Computed values

Q: What does B3LYP-D4/C-PCM give for the first intermediate in the aqueous cleavage of the Ge-Ge bond of Ge(GeH3)2(OH)-GeH3 (a cluster model of germanium) by NH2O⁻ (3 further explicit waters, etchant at 1 mol/L, associative path; at this point: adduct)?
A: The Ge–Ge(leaving group) distance is 2.442 Å.

Task: estimate the B3LYP-D4/C-PCM result for the first intermediate in the aqueous oxidation of the Ge-Ge bond of GeH(GeH3)(OH)-GeH3 (a cluster model of germanium) by H2O2 with HCl (3 further explicit waters, etchant at 1 mol/L, its parts already together, multistep oxidation; at this point: adduct).
Answer: Ge–Ge(leaving group) distance 2.444 Å

Q: What does B3LYP-D4/C-PCM give for the intermediate in the aqueous cleavage of the Ge-Ge bond of Ge(GeH3)(OH)2-GeH3 (a cluster model of germanium) by water (2 further explicit waters, in pure water, direct path with no adduct; at this point: with the bond broken and a new group on the center)?
A: The Ge–Ge(leaving group) distance is 4.893 Å.

Task: estimate the B3LYP-D4/C-PCM result for the second intermediate in the aqueous cleavage of the Ge-Ge bond of Ge(OH)F2-GeH3 (a cluster model of germanium) by OH⁻ (3 further explicit waters, etchant at 1 mol/L, associative path; at this point: with the bond broken and a new group on the center).
Answer: Ge–Ge(leaving group) distance 4.186 Å

Task: estimate the B3LYP-D4/C-PCM result for the third transition state in the aqueous cleavage of the Ge-Ge bond of Ge(GeH3)(OH)F-GeH3 (a cluster model of germanium) by HF2⁻ (3 further explicit waters, etchant at 1 mol/L, associative path; at this point: H transfer).
Answer: Ge–Ge(leaving group) distance 4.405 Å and imag. freq. (abs. value) 928 cm^-1